Calculated properties

Calculations on CsCu3SeS2 in P42/mmc with r2SCAN yield an optical transmission window width above the lowest-energy plasmon of 0.00 eV, a spectral width of the hyperbolic region of 0.00 eV, a chroma C* of 20, a L* value of 34, an a* value of 18 and a colour coordinate b* of -9.
Calculations on anti-ThCr2Si2-type BiLa2O2 with r2SCAN yield an optical transmission window width above the lowest-energy plasmon of 0.62 eV, a spectral width of the hyperbolic region of 1.66 eV, a chroma C* of 29, a L* value of 45, an a* value of 27 and a colour coordinate b* of -11.
With r2SCAN, we obtain for Nb3TiSr4O12 in P4/mmm an optical transmission window width above the lowest-energy plasmon of 2.60 eV, a spectral width of the hyperbolic region of 0.00 eV, a chroma C* of 67, a L* value of 32, an a* value of 66 and a colour coordinate b* of 6.
With r2SCAN, we obtain for Bi2Y6O7 in P-4m2 an optical transmission window width above the lowest-energy plasmon of 0.77 eV, a spectral width of the hyperbolic region of 1.78 eV, a chroma C* of 48, a L* value of 50, an a* value of 47 and a colour coordinate b* of 10.